BEEF-vdW run on Ti₃Ir₂Si₃ in Cmcm, #63, neutral missing titanium atom (V_Ti) (10-fold site), 48-atom cell finished: density of states within about 0.4 eV of the Fermi energy = 0.690 states/eV per atom
r2SCAN+SOC run on La₄GaSn₃ in Pmm2, #25, lead atom occupying a tin lattice site (Pb_Sn) (site 2 of 3), 1 in 12 finished: density of states within about 0.4 eV of the Fermi energy = 0.776 states/eV per atom
GGA-PBEsol run on RhPt2Zn in I4/mmm, neutral Pt vacancy, 32-atom cell finished: density of states within about 0.4 eV of the Fermi energy = 0.978 states/eV per atom, maximum local spin moment = 0.000 μB
r²SCAN run on Au5In8Sb2 in Cm, neutral In vacancy (site 4 of 8), 45-atom cell (remark: doubtful) finished: density of states within about 0.4 eV of the Fermi energy = 0.310 states/eV per atom